PBE+U gives Cr₈FeMg₃O₁₆ in Cm, No. 8 a volume of 11 Å³ per atom.